## tetragonal YBa2Cu3O6 [P4/mmm]
r2SCAN meta-GGA results
a: 3.848 Å
cell parameter along the c axis: 11.92 Å
experiment: a = 3.865, c = 11.852 Å (tetragonal)

## Zr$_2$GeSiO$_8$ [P$\bar{4}$m2, No. 115], Al-for-Zr substitution (AlZr), site fraction 1/4
DFT (PBEsol) results
a: 5.827 Å
cell parameter along the c axis: 8.214 Å
⟨d⟩ from the doped site to its 4 NNs: 1.736 Å
change in average atomic volume: -5.045 %

## MoWC [P3m1, No. 156]
DFT (PBEsol) results
a: 3.032 Å
cell parameter along the c axis: 4.635 Å
crystal density: 13.13 g cm⁻³
average nearest-neighbor distance: 2.105 Å
minimum distance between any two atoms: 2.104 Å

## SnHfO$_4$ [P$\bar{4}$m2, No. 115], vanadium-for-Sn substitution, site fraction 1/4
r2SCAN meta-GGA results
a: 3.537 Å
cell parameter along the c axis: 5.274 Å
⟨d⟩ from the doped site to its 4 NNs: 1.877 Å
change in average atomic volume: -2.227 %

## Rh, (110) slab, film thickness ~13 Å
DFT (PBEsol) results
a: 2.672 Å
length of lattice vector b: 3.779 Å
average nearest-neighbor distance: 2.613 Å
separation of the outermost nuclei along the surface normal: 11.80 Å

## ordered Sn$_{0.25}$Si$_{0.75}$O$_2$ [Cmmm, No. 65], N-for-O substitution (NO) (next to 2 Si and 1 Sn), 12.5% N substitution
DFT-LDA results
a: 6.017 Å
length of lattice vector b: 6.206 Å
cell parameter along the c axis: 5.669 Å
⟨d⟩ from the doped site to its 3 NNs: 1.858 Å
change in average atomic volume: 1.824 %

## SiAl2 [P-3m1]
DFT (PBE) results
a: 2.842 Å
cell parameter along the c axis: 6.732 Å
crystal density: 2.893 g cm⁻³
average nearest-neighbor distance: 2.754 Å
minimum distance between any two atoms: 2.754 Å

## ordered W$_{0.5}$Mo$_{0.5}$O$_3$ [P4mm, No. 99], vanadium-for-W substitution, site fraction 1/4
DFT (PBEsol) results
a: 5.267 Å
cell parameter along the c axis: 3.996 Å
⟨d⟩ from the doped site to its 5 NNs: 1.819 Å
change in average atomic volume: -0.586 %